{"formula": "cubic perovskite sodium metatantalate", "xc": "r2SCAN meta-GGA", "bulk over shear modulus": 1.75, "longitudinal sound speed [km/s]": 7.42, "transverse sound speed [km/s]": 4.23, "mean sound speed [km/s]": 4.70, "Debye temperature [K]": 606, "minimum lattice thermal conductivity [W/(m K)]": 1.7}